Computed values

tetragonal (P42/nmc) Hf0.5Zr0.5O2 with Lu on 6.25% of the cation sites and compensating vacancies on 1.56% of the O sites, clamped to the polar phase's (001) plane at -2% biaxial strain, in its own lowest orientation, one quasi-random Hf15Zr15Lu2O63 cell / HSE06 on r2SCAN+rVV10 geometries (remark: not checked against measurements) / computed VBM–CBM gap (counting any defect levels) 5.67 eV
monoclinic (P21/c) HfO2 with Al on 12.5% of the cation sites, Si on 6.25% of the cation sites and compensating vacancies on 3.12% of the O sites, stress-free, one quasi-random Hf26Al4Si2O62 cell / HSE06 (remark: not checked against measurements) / computed VBM–CBM gap (counting any defect levels) 5.82 eV
monoclinic (P21/c) HfO2 with Al on 6.25% of the cation sites, Sc on 6.25% of the cation sites and compensating vacancies on 3.12% of the O sites, stress-free, one quasi-random Hf28Al2Sc2O62 cell / r2SCAN+rVV10 (remark: not checked against measurements) / computed VBM–CBM gap (counting any defect levels) 4.15 eV
Hf0.5Zr0.5O2:Ba (6.25 cat%) in the monoclinic P21/c phase with compensating V_O on 3.12% of sites, Hf15Zr15Ba2O62 SQS supercell, one configuration, matched to the polar phase's (001) plane at -2% biaxial strain, own lowest-energy orientation / HSE06 on r2SCAN+rVV10 geometries (remark: not checked against measurements) / computed VBM–CBM gap (counting any defect levels) 5.44 eV